chromium disilicide (CrSi2) (No. 180), C40 structure, in shear on (11-21) along [1-100], other stresses relaxed by r2SCAN (remark: on a coarse k-mesh that may miss the band edges) -> band gap (at r2SCAN's highest stress) 0.28 eV
boron nitride (BN) (No. 186), decohesion between adjacent (10-10) planes, wurtzite structure, cut between atomic planes 1.47 Å apart, with B and N outermost on both sides by r2SCAN (remark: on a k-mesh that may miss the band edges) -> calculated band gap (at a rigid opening of 0.15 Å) 5.79 eV, calculated band gap (at a rigid opening of 0.3 Å) 5.66 eV, calculated band gap (at a rigid opening of 0.41 Å) 5.16 eV, calculated band gap (at a rigid opening of 0.45 Å) 4.94 eV, calculated band gap (at a rigid opening of 0.6 Å) 4.21 eV, calculated band gap (at a rigid opening of 0.8 Å) 3.52 eV
aluminium nitride (AlN) (No. 186), decohesion between adjacent (0001) planes, wurtzite structure, cut between atomic planes 1.90 Å apart, with Al outermost on one side and N on the other by r2SCAN (remark: may depend on the slab's thickness; on a k-mesh that may miss the band edges) -> calculated band gap (rigidly separated, far apart) 0.00 eV
gallium(III) antimonide (GaSb) (No. 216), in uniaxial strain normal to (100), lateral lattice held by HSE06 on r²SCAN geometries (remark: on a coarse k-mesh that may miss the band edges) -> band gap (at r2SCAN's highest stress) 0.00 eV
platinum dialuminide (PtAl2) (No. 225), free-standing [100] nanowire (d = 0.58 nm), 9 atoms per repeat, as Al6Pt3 by r2SCAN -> calculated band gap 0.44 eV [experiment: undoped PtAl2 (Fm-3m): band gap 0 eV (a metal, no gap)]
cadmium monosulfide (CdS) (No. 216), decohesion between adjacent (110) planes, cut between atomic planes 2.08 Å apart, with Cd and S outermost on both sides by r2SCAN (remark: on a k-mesh that may miss the band edges) -> calculated band gap (at a rigid opening of 0.15 Å) 1.51 eV, calculated band gap (at a rigid opening of 0.3 Å) 1.48 eV, calculated band gap (at a rigid opening of 0.45 Å) 1.45 eV, calculated band gap (at a rigid opening of 0.56 Å) 1.44 eV, calculated band gap (at a rigid opening of 0.6 Å) 1.43 eV, calculated band gap (at a rigid opening of 0.8 Å) 1.40 eV
aluminium arsenide (AlAs) (No. 216), in biaxial tension in (110), equal strains in the plane, free along its normal by HSE06 on r²SCAN geometries (remark: on a coarse k-mesh that may miss the band edges) -> band gap (at r2SCAN's highest stress) 0.18 eV
titanium(IV) oxide (TiO2) (No. 141), anatase structure, in tension along [100], other stresses relaxed by r2SCAN (remark: on a k-mesh that may miss the band edges; past the first instability in r2SCAN) -> calculated band gap (at 5% tensile strain) 2.46 eV, calculated band gap (at 7.5% tensile strain) 2.46 eV, calculated band gap (at 10% tensile strain) 2.49 eV, calculated band gap (at 12.5% tensile strain) 2.53 eV, calculated band gap (at 15% tensile strain) 2.56 eV, calculated band gap (at 17.5% tensile strain) 2.58 eV
hafnium(IV) oxide (HfO2) (No. 29), decohesion between adjacent (100) planes, polar orthorhombic structure, axes b < c < a, cut between atomic planes 0.17 Å apart, with O outermost on both sides by r2SCAN (remark: on a k-mesh that may miss the band edges) -> calculated band gap (at a rigid opening of 0.15 Å) 4.86 eV, calculated band gap (at a rigid opening of 0.3 Å) 4.50 eV, calculated band gap (at a rigid opening of 0.45 Å) 4.22 eV, calculated band gap (at a rigid opening of 0.49 Å) 4.17 eV, calculated band gap (at a rigid opening of 0.6 Å) 4.04 eV, calculated band gap (at a rigid opening of 0.8 Å) 3.93 eV
bismuth oxyselenide (Bi2O2Se) (No. 139), anti-ThCr2Si2-type structure by r2SCAN (remark: on a k-mesh that may miss the band edges) -> calculated band gap 0.83 eV
indium monoarsenide (InAs) (No. 216), in tension along [210], other stresses relaxed by r2SCAN (remark: on a k-mesh that may miss the band edges) -> calculated band gap (at 0% tensile strain) 0.00 eV, calculated band gap (at 1% tensile strain) 0.00 eV, calculated band gap (at 2.5% tensile strain) 0.00 eV, calculated band gap (at 5% tensile strain) 0.00 eV, calculated band gap (at 7.5% tensile strain) 0.00 eV, calculated band gap (at 10% tensile strain) 0.14 eV
elemental silicon (Si) (No. 227), ordered substitutional alloy with N occupying 1/16 of the Si sites, neutral Si15N cell of symmetry R3m, in tension along [111], other stresses relaxed by HSE06 on r²SCAN geometries (remark: the cell distorts with no load, and only one orientation of that was followed; on a coarse k-mesh that may miss the band edges) -> band gap (from the highest filled to the lowest empty level, so zero if the guest adds carriers, at r2SCAN's highest stress) 0.00 eV
zinc telluride (ZnTe) (No. 216), in shear on (111) along [11-2], other stresses relaxed by HSE06 on r²SCAN geometries (remark: on a coarse k-mesh that may miss the band edges) -> band gap (at r2SCAN's highest stress) 0.00 eV
carborundum (SiC) (No. 216), in uniaxial strain normal to (110), lateral lattice held by r2SCAN (remark: on a k-mesh that may miss the band edges) -> calculated band gap (at 33% tensile strain) 0.00 eV
indium monophosphide (InP) (No. 186), wurtzite structure, in tension along [0001], other stresses relaxed by r2SCAN (remark: on a k-mesh that may miss the band edges) -> calculated band gap (at 12.5% tensile strain) 0.00 eV, calculated band gap (at 15% tensile strain) 0.00 eV, calculated band gap (at 16% tensile strain) 0.00 eV, calculated band gap (at 17.5% tensile strain) 0.00 eV, calculated band gap (at 20% tensile strain) 0.18 eV